BAlN2 (space group No. 156); SevenNet-0 (machine-learned potential); volume: 8.3 A^3/atom